| compound | symmetry | theory | result | observed |
|---|---|---|---|---|
| scandium beryllium hydride ScBe2H | #187 | r²SCAN | volumetric mass density 2.56 g/cm³; decomposition energy (negative if stable) 257 meV per atom; cohesive energy 3.64 eV per atom; total density of states (TDOS) at EF 0.37 per eV per atom | - |
| TaMoSe4 | P-6m2 | r²SCAN | volumetric mass density 7.25 g/cm³; decomposition energy (negative if stable) 13 meV per atom; cohesive energy 4.78 eV per atom; total density of states (TDOS) at EF 0.23 per eV per atom | - |
| SrCaSi | P4/nmm | r²SCAN | volumetric mass density 2.56 g/cm³; decomposition energy (negative if stable) 60 meV per atom; cohesive energy 3.34 eV per atom | - |
| half-Heusler ThRhSb | - | r²SCAN | volumetric mass density 10.07 g/cm³; cohesive energy 5.82 eV per atom | - |
| thallium molybdenum selenide TlMo3Se3 | #176 | r²SCAN | volumetric mass density 7.45 g/cm³; cohesive energy 4.38 eV per atom | - |
| CsSb3Te2 | #164 | r²SCAN+rVV10 | volumetric mass density 5.89 g/cm³; decomposition energy (negative if stable) 96 meV per atom; cohesive energy 2.69 eV per atom | - |
| strontium beryllium germanide SrBe2Ge2 | #139 | GGA-PBEsol | volumetric mass density 4.99 g/cm³; total density of states (TDOS) at EF 0.18 per eV per atom | - |
| magnesium ruthenium phosphide MgRu2P2 | #139 | r²SCAN | volumetric mass density 6.48 g/cm³; cohesive energy 4.94 eV per atom; total density of states (TDOS) at EF 0.385 per eV per atom | - |
| SnNbS2 | P63/mmc | r²SCAN | volumetric mass density 5.43 g/cm³; total density of states (TDOS) at EF 0.29 per eV per atom | density 5.51 g/cm³ (X-ray density, X-ray powder diffraction) |
| actinium(III) bromide | #176 | r²SCAN+rVV10 | volumetric mass density 5.82 g/cm³; decomposition energy (negative if stable) -432 meV per atom; cohesive energy 4.46 eV per atom | density 5.85 g/cm³ (298 K) |
| lead(II) tellurite | #160 | r²SCAN | volumetric mass density 6.41 g/cm³; cohesive energy 3.87 eV per atom | PbTeO3 (plumbotellurite, α, orthorhombic): density 7.2 g/cm³ |
| dilithium tetrafluoroberyllate | #227 | r²SCAN+rVV10 | volumetric mass density 2.89 g/cm³; cohesive energy 4.88 eV per atom | - |
| RbCl5 | Fmm2 | r²SCAN | volumetric mass density 2.24 g/cm³; decomposition energy (negative if stable) 28 meV per atom; cohesive energy 2.03 eV per atom | - |
| AgGaSiSe4 | #7 | r²SCAN | volumetric mass density 4.90 g/cm³; decomposition energy (negative if stable) 14 meV per atom; cohesive energy 3.45 eV per atom | AgGaSiSe4 (orthorhombic): density 5.003 g/cm³ (180 K, calculated from X-ray cell) |
| TiHO | #59 | rev-vdW-DF2 | volumetric mass density 3.38 g/cm³; decomposition energy (negative if stable) 230 meV per atom; total density of states (TDOS) at EF 0.52 per eV per atom | - |
| nickel arsenide sulfide | #198 | r²SCAN | volumetric mass density 6.02 g/cm³; decomposition energy (negative if stable) -21 meV per atom; cohesive energy 3.87 eV per atom; total density of states (TDOS) at EF 0.50 per eV per atom | density 5.98 g/cm³ (gersdorffite) |